Simulation summary

Ag4WO4 (I4/mmm) was studied in DFT (PBE), where its electron effective mass equals 0.28 m_e. Within DFT (PBEsol), neutral Th on the Al site in ThAl3 (P6_3/mmc, hexagonal) (supercell of 24 atoms, under thorium-rich conditions) is found to have a formation energy of 1.46 eV. B2 RuAl (Pm-3m, cubic) was studied in AM05, where its density of states within about 0.4 eV of the Fermi level equals 0.718 states/eV per atom. KLiTa2O6 (C2, monoclinic) was studied in SevenNet-l3i5 (machine-learned potential), where its formation energy equals -2.64 eV/atom. Sb substituting for Se (site 1 of 4) in Cd3Se2Te (P3m1) (25% Sb) was studied in DFT (PBEsol) (remark: doubtful), where its net spin moment of the cell equals 0.164 μB and its largest spin moment on one atom equals 0.056 μB. Ti2Rh3Co3 (P-4m2) was studied in PET-OMat-S (machine-learned potential), where its shear modulus (Hill average) equals 97.61 GPa, its Young's modulus (Hill average) equals 249.6 GPa, its elastic constant C11 equals 260.2 GPa, its elastic constant C12 equals 153.0 GPa, its elastic constant C13 equals 146.7 GPa and its elastic constant C33 equals 277.9 GPa. the (10-11) BaGe3 surface (P6_3/mmc, hexagonal) (film thickness 11.5 Å) was studied in r²SCAN+D3(BJ), where its work function equals 3.63 eV. HfZr2TiO8 (P-1) was studied in DFT (PBEsol), where its formation energy equals -3.41 eV/atom. Co2Ag2Si3Ge (Pm) was studied in DFT (PBEsol), where its density equals 7.220 g/cm³, its mean distance to the nearest neighbour equals 2.336 Å, its lattice constant a equals 5.402 Å, its lattice constant b equals 3.361 Å, its lattice constant c equals 6.214 Å and its β of the conventional cell equals 90.45 °. Within MACE-MPA-0 (machine-learned potential), the (11-20) NiCuAl3 surface (P3m1, trigonal) (film thickness 6.1 Å) is found to have a surface energy of 1.33 J/m2. The (100) surface of MgPb (Pmma) (16.0 Å film) was studied in DFT-LDA (remark: doubtful: the k-mesh, or the interpolation on it, may be too coarse), where its density of states within about 0.2 eV of the Fermi level equals 0.390 states/eV per atom. Within SevenNet-l3i5 (machine-learned potential), CaCdF4 (C2/m, monoclinic) is found to have a bulk modulus of 88 GPa. A neutral S vacancy in wurtzite ZnS (P63mc) (under -1% of biaxial strain in the (0001) plane, 36-atom cell) was studied in DFT (PBE), where its mean outward shift of the defect site's first shell of neighbours equals -0.216 Å and its largest shift of a host atom equals 0.538 Å. RuCoGaAl (P4mm, tetragonal) was studied in SevenNet-0 (machine-learned potential), where its volume equals 12.8 Å³/atom. Within r2SCAN meta-GGA, a neutral C vacancy defect (next to 1 Nb, 1 Ta and 4 Ti) in TiTaNbC3 (I4mm, tetragonal) (30-atom supercell) is found to have a density of states within about 0.4 eV of the Fermi level of 0.321 states/eV per atom. A neutral In vacancy defect in LiInSnO4 (Pmc2_1, orthorhombic) (28-atom supercell) was studied in DFT (PBE), where its mean outward shift of the defect site's first shell of neighbours equals 0.204 Å and its largest shift of a host atom equals 1.601 Å. A neutral Si vacancy defect (site 1 of 2) in GeSi3O8 (Cmmm, orthorhombic) (24 atoms per supercell, pure elements as reference) was studied in DFT-LDA (remark: doubtful: it includes the strain energy of another functional's geometry), where its formation energy equals 14.79 eV. Within DFT (PBEsol), Si3GeSn2 (Imm2) is found to have a bulk modulus of 68 GPa. ZrScAgHg5 (Amm2, orthorhombic) was studied in DFT (PBEsol), where its volume equals 20.1 Å³/atom. the (010) Cu2InAlO4 surface (C2/m, monoclinic) (film thickness 7.7 Å) was studied in DFT (PBE), where its theoretical smallest direct gap equals 0.225 eV. the (11-20) TaAl surface (P-6m2, hexagonal) (film thickness 7.3 Å) was studied in PET-OMat-S (machine-learned potential), where its surface energy equals 1.90 J/m2. A neutral Mg vacancy in MgCdSn2O6 (R3) (40-atom cell, from the pure elements) was studied in MACE-MPA-0 (machine-learned potential), where its formation energy equals 7.75 eV. spinel MnIn2O4 was studied in DFT (PBEsol) (remark: not the ground state), where its theoretical band gap equals 0.00 eV. Within DFT-LDA, W-site Cr in WSnSe4 (P-6m2, hexagonal) (site fraction 1/4) (remark: doubtful) is found to have a density of states within about 0.4 eV of the Fermi level of 0.377 states/eV per atom. A sheet of MoTe2 (P21/m) (2 layers) was studied in rev-vdW-DF2 (remark: doubtful: the average over energy may be far from the value at the Fermi level itself, and can even change the other way), where its density of states within about 0.2 eV of the Fermi level equals 0.254 states/eV per atom. the (11-20) NaYS2 surface (R-3m, rhombohedral) (film thickness 7.9 Å) was studied in SevenNet-l3i5 (machine-learned potential), where its surface energy equals 0.78 J/m2. the (11-20) CoPd surface (P-6m2, hexagonal) (film thickness 4.0 Å) was studied in MEAM (force field), where its surface energy equals 2.00 J/m2. A neutral Se vacancy defect in NiTeSe (P3m1, trigonal) (27-atom supercell) was studied in r²SCAN+D3(BJ), where its density of states within about 0.4 eV of the Fermi level equals 0.492 states/eV per atom. Si-site Al in α-ZrSi (25% Al-doped, under -1.6% (001) epitaxial strain) was studied in DFT-LDA, where its density of states within about 0.4 eV of the Fermi level equals 0.379 states/eV per atom. A neutral Al vacancy defect (site 1 of 3) in HfAl3 (C2/m, monoclinic) (32-atom supercell) was studied in DFT (PBEsol), where its density of states within about 0.4 eV of the Fermi level equals 0.285 states/eV per atom. Within DFT (PBE), the (11-20) NbMoN2 surface (P-6m2, hexagonal) (film thickness 5.9 Å) is found to have a work function of 3.99 eV. Within DFT (PBEsol), the (11-20) surface of Ca2NH (P-3m1) (10.4 Å film) is found to have an electron affinity of 1.57 eV.